{"compound": "Ni2CuGa3", "space_group": "P-3m1", "method": "DFT-PBEsol", "bulk modulus [GPa]": 158}